Computed values

r²SCAN gives YCo2Al8 in Pbam an orbital-resolved DOS at E_F for Y 4d (eV⁻¹ per Y atom) of 0.56, an orbital-resolved DOS at E_F for Co 3d (eV⁻¹ per Co atom) of 0.64 and an orbital-resolved DOS at E_F for Al 3p (eV⁻¹ per Al atom) of 0.18.
r²SCAN predicts that Sc2PdGa in P4/mmm has an orbital-resolved DOS at E_F for Sc 3d (eV⁻¹ per Sc atom) of 0.56, an orbital-resolved DOS at E_F for Pd 4d (eV⁻¹ per Pd atom) of 0.18, an orbital-resolved DOS at E_F for Ga 4s (eV⁻¹ per Ga atom) of 0.034 and an orbital-resolved DOS at E_F for Ga 4p (eV⁻¹ per Ga atom) of 0.28.
r²SCAN predicts that Nd5Ir2 in C2/c has an orbital-resolved DOS at E_F for Nd 5d (eV⁻¹ per Nd atom) of 1.01 and an orbital-resolved DOS at E_F for Ir 5d (eV⁻¹ per Ir atom) of 0.27.
r²SCAN gives Ta5Al3B in P63/mcm an orbital-resolved DOS at E_F for Ta 5d (eV⁻¹ per Ta atom) of 0.35, an orbital-resolved DOS at E_F for Al 3p (eV⁻¹ per Al atom) of 0.068 and an orbital-resolved DOS at E_F for B 2p (eV⁻¹ per B atom) of 0.083.
r²SCAN gives Mn2RuIr9 in P4/mmm an orbital-resolved DOS at E_F for Mn 3d (eV⁻¹ per Mn atom) of 0.49, an orbital-resolved DOS at E_F for Ru 4d (eV⁻¹ per Ru atom) of 0.78 and an orbital-resolved DOS at E_F for Ir 5d (eV⁻¹ per Ir atom) of 0.75.
r²SCAN predicts that La2MgIrO6 in R-3 has an orbital-resolved DOS at E_F for La 5d (eV⁻¹ per La atom) of 0.029, an orbital-resolved DOS at E_F for La 4f (eV⁻¹ per La atom) of 0.013, an orbital-resolved DOS at E_F for Ir 5d (eV⁻¹ per Ir atom) of 0.97 and an orbital-resolved DOS at E_F for O 2p (eV⁻¹ per O atom) of 0.098.
r²SCAN gives Mn3Co in Cmcm an orbital-resolved DOS at E_F for Mn 3d (eV⁻¹ per Mn atom) of 0.37 and an orbital-resolved DOS at E_F for Co 3d (eV⁻¹ per Co atom) of 0.21.
r²SCAN predicts that Zr6RuSi2 in P-62m has an orbital-resolved DOS at E_F for Zr 4d (eV⁻¹ per Zr atom) of 1.23, an orbital-resolved DOS at E_F for Ru 4d (eV⁻¹ per Ru atom) of 0.77 and an orbital-resolved DOS at E_F for Si 3p (eV⁻¹ per Si atom) of 0.35.
r²SCAN gives MnPd6Cu5 in Cmmm an orbital-resolved DOS at E_F for Mn 3d (eV⁻¹ per Mn atom) of 0.11, an orbital-resolved DOS at E_F for Pd 4d (eV⁻¹ per Pd atom) of 0.15 and an orbital-resolved DOS at E_F for Cu 3d (eV⁻¹ per Cu atom) of 0.15.
r2SCAN+rVV10 predicts that Ag6ThBr12 in R-3 has an orbital-resolved DOS at E_F for Ag 4d (eV⁻¹ per Ag atom) of 0.31, an orbital-resolved DOS at E_F for Th 6d (eV⁻¹ per Th atom) of 0.031, an orbital-resolved DOS at E_F for Th 5f (eV⁻¹ per Th atom) of 0.025 and an orbital-resolved DOS at E_F for Br 4p (eV⁻¹ per Br atom) of 0.28.
r²SCAN gives Pd3AuIn in Cmcm an orbital-resolved DOS at E_F for Pd 4d (eV⁻¹ per Pd atom) of 0.37, an orbital-resolved DOS at E_F for Au 5d (eV⁻¹ per Au atom) of 0.097, an orbital-resolved DOS at E_F for In 5s (eV⁻¹ per In atom) of 0.14 and an orbital-resolved DOS at E_F for In 5p (eV⁻¹ per In atom) of 0.31.
r²SCAN gives Y2RhB6 in Pbam an orbital-resolved DOS at E_F for Y 4d (eV⁻¹ per Y atom) of 0.53, an orbital-resolved DOS at E_F for Rh 4d (eV⁻¹ per Rh atom) of 0.97 and an orbital-resolved DOS at E_F for B 2p (eV⁻¹ per B atom) of 0.17.
r²SCAN predicts that Ag7Te2Se2 in Cm has an orbital-resolved DOS at E_F for Ag 4d (eV⁻¹ per Ag atom) of 0.16, an orbital-resolved DOS at E_F for Te 5s (eV⁻¹ per Te atom) of 0.008, an orbital-resolved DOS at E_F for Te 5p (eV⁻¹ per Te atom) of 1.10 and an orbital-resolved DOS at E_F for Se 4p (eV⁻¹ per Se atom) of 0.62.
r2SCAN+rVV10 predicts that Rb3As2 in C2/c has an orbital-resolved DOS at E_F for As 4s (eV⁻¹ per As atom) of 0.005 and an orbital-resolved DOS at E_F for As 4p (eV⁻¹ per As atom) of 1.46.
r²SCAN gives MnPd2Au6 in C2/m an orbital-resolved DOS at E_F for Mn 3d (eV⁻¹ per Mn atom) of 0.17, an orbital-resolved DOS at E_F for Pd 4d (eV⁻¹ per Pd atom) of 0.25 and an orbital-resolved DOS at E_F for Au 5d (eV⁻¹ per Au atom) of 0.075.
r²SCAN predicts that Sc3Al2 in P4_2/mnm has an orbital-resolved DOS at E_F for Sc 3d (eV⁻¹ per Sc atom) of 0.91 and an orbital-resolved DOS at E_F for Al 3p (eV⁻¹ per Al atom) of 0.22.